Task: estimate the r2SCAN meta-GGA result for O3-NaScO2 (R-3m).
Answer: ⟨ħω_LO⟩ 77 meV, electronic dielectric constant used for the polaron calculation 3.56 and total (electronic + ionic) dielectric constant used for polaron modeling 14.6

Task: estimate the r²SCAN+rVV10 result for K2ZnSn2Se6 (#130).
Answer: ⟨ħω_LO⟩ 22 meV and total (electronic + ionic) dielectric constant used for polaron modeling 8.6

Q: What does r²SCAN+rVV10 give for Zn2AlSbSe2 (#156)?
A: The ⟨ħω_LO⟩ is 29 meV and the total (electronic + ionic) dielectric constant used for polaron modeling is 10.7.

Q: What does r2SCAN meta-GGA give for LiCu4Br5 (Imm2)?
A: The ⟨ħω_LO⟩ is 23 meV.